Computed values

Calculations on an O atom (bonded to H and C, and to Si of the surface) of intact adsorbed EtOH on (100)-oriented Si$_{0.5}$Ge$_{0.5}$ with a bare surface (tilted dimers, p(2×2) superstructure) (adsorbate coverage of 0.82 per nm²) with PBEsol ΔSCF on r2SCAN+rVV10 geometries (remark: not checked against measurements; one random arrangement of the alloy) yield an O 1s CLS vs. O bonded to H and C in gas-phase ethanol of 0.63 eV. Calculations on one H2O molecule in non-crystalline LaAlO$_{3}$ (at the bottleneck of one simulation cell, centered 1.14 Å from the nearest atom of the unperturbed glass, shortest guest–host contact H···O 1.40 Å) with r2SCAN on r2SCAN+rVV10 geometries (remark: not checked against measurements; a learned potential made the glass; bonds of the glass change; for the intact gas, which may also react with the glass; the gas reacts beyond the saddle; one of the path's saddles is unconfirmed, so the barrier may be too low; a lower path may be missing) yield an activation energy of permeability (peak of the lowest-barrier path across the glass, gas-phase reference) of 1.78 eV and a diffusion barrier (highest point on the lowest-barrier path through the glass, relative to the lowest-energy site) of 2.67 eV.